Computed values

Ti_5/GaN(10-10) (clean surface) (most stable three-dimensional or standing geometry) was studied in r²SCAN+rVV10, where its net spin magnetisation of the cluster by Hirshfeld partitioning equals 1.7 Bohr magnetons.